Calculated properties

With PET-MAD-S 1.6 (machine-learned potential), we obtain for tetragonal AuSnSb$_2$ (gold tin antimonide) in I$\bar{4}$2d, No. 122 a ΔH$_f$ of 0.0 eV per atom.
With rev-vdW-DF2, we obtain for trigonal PtSeTe in P$\bar{3}$m1, No. 164 a ΔH$_f$ of -0.3 eV per atom.